{"formula": "orthorhombic MnSiGe", "sg": "Fmm2", "xc": "DFT (PBEsol)", "mixing enthalpy with respect to I4/mmm MnSi2 and I4/mmm MnGe2 [meV/atom]": 38.75}